Calculated properties

AFQMC on the volume (against r2SCAN+rVV10) predicts that Na₃SbS₄ (sodium thioantimonate) (I4̄3m, no. 217) has an AFQMC volume correction of 0.6 %. DFT-HSE06 predicts that NaCu₃HfSe₄ (sodium copper hafnium selenide) (P4̄3m, no. 215) has a calculated band gap Eg of 2.5 eV. RPBE predicts that the Pr-Pt-Bi compound Pr₃Pt₃Bi₄ (I4̄3d, no. 220) (compare: mixture) (remark: 4f levels left out) has a V0 (RPBE) of 27.39 Å³/atom and a RPBE formation energy of -0.823 eV per atom. r2SCAN+rVV10 predicts that TiOCl₂ (titanyl chloride) (Imm2, no. 44) has a heat of formation of -2.4 eV per atom. DFT-r2SCAN gives L21 GaMnRu₂ a largest local moment of 3.02 Bohr magnetons, a volume magnetization μ0M of 0.00 T, an abs((N_↑ − N_↓)/(N_↑ + N_↓)) at EF of 0.0 % and a FM stabilisation energy against the most favourable competing order of -47 meV per magnetic atom. DFT-r2SCAN gives CsFeP (cesium iron phosphide) (P4/nmm, no. 129) a largest local moment of 2.68 Bohr magnetons, a volume magnetization μ0M of 0.00 T, an abs((N_↑ − N_↓)/(N_↑ + N_↓)) at EF of 0.0 % and a FM stabilisation energy against the most favourable competing order of -282 meV per magnetic atom. DFT-r2SCAN gives Cr₂BaH₄O (I4mm, no. 107) a volume of 13 Å³/atom. HSE06+D3 predicts that ScOCl (Pmmn) has a calculated smallest direct band-gap energy Eg,dir of 6.02 eV, a ρ_calc of 2.97 g/cm3 and an energy relative to competing phases of 21 meV atom⁻¹.